When tetragonal CeDyZn₂As₂O₂ [#99] is calculated with r2SCAN, the Ce site magnetic moment without the 4f moments on Dy is 0.89 μ_B.